DFT results

| Crystal | Symmetry | Case | Method | Calculated Eg [eV] | experiment |
|---|---|---|---|---|---|
| GaTlO2 | No. 2 | - | HSE06 hybrid DFT | 1.42 | - |
| Ir28Zn28B | P3 | no spin | r2SCAN meta-GGA | 0.00 | - |
| EuF2 | Fm-3m | - | HSE06 hybrid DFT | 2.60 | - |
| bismuth trioxide (Bi2O3) | No. 18 | - | HSE06 hybrid DFT | 3.27 | Bi2O3 (phase not stated): band gap 2.8 eV (n-type) |